Computed values

PBEsol on HSE06 geometries run on rutile GeO₂, V_Ge–As_Ge complex, charge -2, spin 1/2, about C1 symmetry, nucleus: Ge with 6 O at 1.87 to 1.92 Å, 1.92 Å from the atom with the most spin finished: germanium-73 quadrupole coupling constant (QCC) = 9.73 MHz, net spin within the atom's Voronoi cell = -0.006 electrons
HSE06 run on H interstitial in low-density amorphous InGaZnO₄ (4.75 g/cm³), number of atoms: 168, sample index: 7 (remark: a learned potential made the glass; the activation energy is too high, to judge by measurements) finished: minimax barrier for long-range diffusion starting at the lowest-energy site, charge state +1 = 1.39 eV
RPBE + harmonic transition-state theory on rescaled r2SCAN geometries and vibrations run on ScAl [Pm3̄m, No. 221], helium diffusing interstitially, exposed to helium at 1 bar, assuming the solute remains dilute and no compound precipitates (remark: not checked against measurements) finished: log₁₀ of the permeability Φ (atoms m⁻¹ s⁻¹) at 100 °C = -28.1, log₁₀ of the permeability Φ (atoms m⁻¹ s⁻¹) at 400 °C = -8.2, log₁₀ of the permeability Φ (atoms m⁻¹ s⁻¹) at 800 °C = 1.1
PBEsol run on CoAl [Pm3̄m, No. 221], random distribution of aluminum vacancies, defect concentration 12% on the Al sublattice, 6.1 per 100 sites overall, FM starting configuration (remark: not fully relaxed) finished: site-averaged absolute magnetic moment = 0.03 Bohr magnetons, max. abs. site magnetic moment = 1.31 Bohr magnetons
HSE06 run on wurtzite GaN, P_N–Fe_Ga complex, charge -1, spin 2, about Cs symmetry, nucleus: Ga with 4 N at 1.90 to 1.96 Å, 3.22 Å from the atom with the most spin, mean of 2 alike (remark: the isotropic part lacks core polarization) finished: gallium-69 contact hyperfine constant = 10.3 MHz, ⁶⁹Ga anisotropic hyperfine parameter b (A∥ = a + 2b) = 0.73 MHz
PBE0-D3(BJ)//ωB97X-D3(BJ) run on gas-phase dissociation PtMe2(PMe3) → PtMe(PMe3) + CH3 (remark: not checked against measurements) finished: bond strength (BDE, 0 K) = 2.41 eV
r2SCAN on HSE06 geometries run on C [Fd-3m], Si on C's site next to a vacancy of C, charge -1, spin 1/2, about C2h symmetry finished: total spin population on the C atoms = 0.98 electrons, total spin population on the Si atoms = 0.01 electrons
r2SCAN+rVV10 run on hydroxylated (101) face of α-cristobalite SiO₂ with 4.9 OH nm⁻² present as single silanols, band of the bend of NH bonded to Hf and N (mixed with the rock of CH3 bonded to N; the higher in wavenumber of 2 such; one mode per cell) at the reacting site after the step O-HfCl3* + Me2NNH2 → O-HfCl2(NHNMe2)* + HCl (earlier: HfCl4 binds at O-H and loses Cl as HCl), in-plane cell area of 1.6 nm² (remark: such values missed their lab check in r2SCAN+rVV10; the product may have lower forms) finished: harmonic frequency ω = 1288 cm^-1
ωB97X-D3(BJ) run on gaseous La(OEt)3, name: triethoxolanthanum finished: q_Hirshfeld(La) = 1.03 e, Hirshfeld charge on each ethoxo ligand = -0.34 e
HSE06 on r2SCAN geometries run on a-In–Ga–Zn–O with cation ratio In:Ga:Zn = 1:3:6, O atom (neighbours Ga at 1.78 Å (which has 4 O), Zn at 1.96 Å (3 O), In at 2.12 Å (5 O); 2.52 Å from the defect) at an O vacancy with one H 2.4 Å away (charge -1; as H on metal; the missing O was bonded to 2 In, 1 Ga and 1 Zn; the metals nearest to the vacant site are In at 1.7 Å, Ga at 1.9 Å, Zn at 2.3 Å, In at 2.6 Å and Zn at 3.4 Å) (remark: such values missed their lab check; a learned potential made the glass; it may ionize in a larger cell; metals trap two of the electrons, and in HSE06 such forms are almost never as stable as charge +1) finished: nuclear quadrupole coupling constant C_Q of ¹⁷O = 5.17 MHz, η (EFG) = 0.71
DD-PBE0 on HSE06 geometries run on monoclinic ZrO₂ [P2₁/c, No. 14], Ca_Zr defect, charge -1, spin 1/2, about C1 symmetry, nucleus: Zr with 7 O at 2.04 to 2.24 Å, 2.12 Å from the atom with the most spin (remark: this charge is never the stable one; the isotropic part is numerically unsure by about 3 MHz; the isotropic part lacks core polarization) finished: ⁹¹Zr Fermi contact term A_iso = 11.4 MHz
RPBE//r2SCAN+rVV10 run on β-ZrF₄(100) with one additional formula unit of ZrF₄, reaction Zr* + 4 F* + 2 THF(g) → ZrF4(THF)2(g) at the added Zr atom (originally bonded to 6 F), surface area of 1.54 nm² per cell (remark: not checked against measurements) finished: energy change of the overall reaction per etched atom = -0.96 eV
ωB97M-V/SMD//B3LYP-D4 run on INT1 for F⁻-mediated Si–N bond cleavage in SiF₃–NHCH₃ (SiCN cluster model) in water, 3 further explicit waters, etchant at 1 mol/L, associative path; at this point: adduct finished: Wiberg bond index of the Si–N bond to the leaving group = 0.75, IAO-derived charge of the silicon center = 2.00 e, net atomic charge of the leaving N from IAO population analysis = -0.87 e
HSE06 run on carbon-for-tellurium substitution paired with a neighbouring tellurium vacancy within the same tellurium sublayer of free-standing 1L 2H-MoTe₂ (remark: not checked against measurements) finished: binding energy of the complex for neutral defects (energy released on pairing) = 0.03 eV
rev-vdW-DF2 run on the reaction Al(CH3CH(CH2)CH3)(Cp)* → Al(Cp)* + CH3CH(CH2)CH3* on Al/Cu-terminated η2-CuAl(001) (axes b < c < a) finished: stretched Al-C bond length in the TS geometry (bond breaking) = 2.41 angstrom, abs(ν_imag) at the TS, rigid slab = 84 cm^-1, net atomic Bader charges summed over the adsorbate in the transition state = -0.08 e, ZPE correction to Ea,fwd = -0.01 eV
r2SCAN run on m-HfO₂, Sn_Hf–C_O complex, at the O site with 3 Hf neighbors (average distance 2.08 Å), spin moment 1 μB in the +3 charge state and 0 μB in the +2 charge state (remark: it has rearranged away from the named sites; one charge is never the lowest (negative U); such energies were too low in their lab check) finished: Eem for electron capture at q = +3 (vertical, if radiative) = 1.81 eV, E_abs for electron photoemission to the conduction band from q = +2 (vertical) = 4.22 eV
RPBE on r2SCAN geometries run on MoN [Pnma, No. 62], Ir_N defect, element-rich limits at μi = μi(pure element) or where a vacancy formation energy reaches zero, other compounds neglected (remark: not checked against measurements; the perfect host can distort, which makes this less sure) finished: solution energy of Ir under Mo-rich conditions, relative to bulk Ir = 5.23 eV, solution energy of Ir under N-rich conditions, relative to bulk Ir = 5.67 eV
rev-vdW-DF2 run on surface reaction CH₂CHCH* → CHCHCH* + H* over θ-CuAl₂(101) (Al/Cu termination) (remark: not checked against measurements; the surface itself rearranges) finished: reaction energy E_rxn, non-interacting separate adsorbates = 0.28 eV
LAK on r2SCAN geometries run on a-In–Ga–Zn–O with cation ratio In:Ga:Zn = 1:1:4, Zn atom (bonded to 5 O; to 4 O without the defect; 2.43 Å from the defect) at interstitial H (charge +1; as a hydroxyl; nearest metals Zn at 2.4 Å, Zn at 2.4 Å, Zn at 2.5 Å, Zn at 2.7 Å and In at 2.7 Å) (remark: such values missed their lab check; a learned potential made the glass) finished: zinc-67 quadrupolar coupling C_Q = 15.9 MHz
ωB97X-D3(BJ) run on vapor-phase conversion of TaHF₄ and BH₃ into TaH₂F₃ and BH₂F by exchange of ligands finished: length of the reacting Ta–F bond in the first reactant = 1.85 angstrom, Ta-F Mayer BO (reacting bond, reactant 1) = 1.06, q_Hirshfeld(Ta) in the first reactant = 0.94 e, d(B–H) of the reacting bond in the second reactant = 1.20 angstrom, Mayer's bond order for the reacting boron-hydrogen bond in the second-listed reactant = 0.98, Hirshfeld charge of the boron atom in the second reactant = 0.18 e
r2SCAN run on amorphous In-Ga oxide (In:Ga = 1:5), O atom (bonded to 3 Ga; 2.82 Å from the defect) at an O vacancy holding one H (charge -1; as H on metal; the missing O was bonded to 3 Ga; nearest metals Ga at 1.8 Å, Ga at 1.8 Å, Ga at 2.6 Å, Ga at 3.4 Å and Ga at 3.5 Å) (remark: such values missed their lab check; a learned potential made the glass; metals trap two of the electrons, and in HSE06 such forms are almost never as stable as charge +1; includes a lasting rearrangement of the glass) finished: nuclear quadrupole coupling constant C_Q of ¹⁷O = 5.55 MHz, η (EFG) = 0.35
r2SCAN+rVV10 run on a free-standing (010) film of 6 cation layers cut from non-polar orthorhombic (Pbcn) Hf0.5Zr0.5O2, indexed on a 4.9 × 5.7 × 5.2 Å cell, Hf and Zr in alternate planes, bare (remark: not checked against measurements; it may have no barrier to the lower form; only metastable) finished: E_surf (mean of both faces) = 1.63 J/m², E − E(bulk monoclinic P21/c) = 568.0 meV per cation, energy relative to the most stable structure found for this film = 22 meV per cation, absolute vacuum-level difference between the two surfaces = 0.32 eV
HSE06 run on rutile SnO₂ [P4₂/mnm, No. 136], Cr_Sn defect, N↑ − N↓ equivalent to 2 μB at q = 0 and 3 μB at q = -1 (remark: such energies were too low in their lab check) finished: Eem for electron capture at q = 0 (vertical, if radiative) = 0.35 eV, E_abs for electron photoemission to the conduction band from q = -1 (vertical) = 2.05 eV, photon energy of vertical emission on hole capture at charge -1, if radiative = 0.81 eV, vertical photoionization energy for hole emission from charge state 0 = 2.51 eV
r2SCAN+rVV10 run on antiparallel bilayer of H-WTe2 on PtS2 sliding from AbC AcA to AbC BaB stacking, stacking listed bottom to top, anions in uppercase, layers strained to a common in-plane lattice constant (remark: not checked against measurements) finished: sliding barrier (out of AbC AcA stacking) = 31.39 meV per unit cell, sliding barrier per area (out of AbC AcA stacking) = 2.903 meV/Å², energy barrier to interlayer sliding away from AbC BaB stacking = 12.80 meV per unit cell, peak interlayer shear stress (out of AbC AcA stacking) = 664 MPa